First-principles data

According to r2SCAN, CsRbK₂I₄ in P2/m, No. 10 (pressurized to 2 GPa) has a theoretical smallest direct gap of 4.757 eV.
At the PBEsol level, KInS₂ in I4̄m2, No. 119 shows a theoretical smallest direct gap of 1.678 eV.
According to HSE06, Mg2Zn2S3Se in R3m (on the lattice of Cd2Zn2S3Se) has a theoretical smallest direct gap of 2.658 eV.
At the HSE06 level, Sc4Ga3N7 in Immm (on the lattice of Sc4In3N7) shows a theoretical smallest direct gap of 2.284 eV.
When unstrained ZnS (cubic, F-43m) is measured, the band gap is 3.8 eV (single crystal). According to PBEsol+D3(BJ), zinc monosulfide in P3m1, No. 156 (-0.5% (101̄0) biaxial strain) has a theoretical smallest direct gap of 1.975 eV.
According to evGW0@r²SCAN, Cd4Pb2Se5Te in P3m1 (at 0.5 GPa) has a theoretical smallest direct gap of 1.220 eV.
At the PBEsol+D3 level, Mg₂SiSe₄ in I4̄2m, No. 121 (remark: doubtful: it relaxed to a cell whose proportions differ from the given one's by over 8%) shows a theoretical smallest direct gap of 2.887 eV.
At the DD-r²SCANH level, MgCdZn2TeSe3 in Cm (+2.25% shear strain between [010] and [001]) shows a theoretical smallest direct gap of 2.615 eV.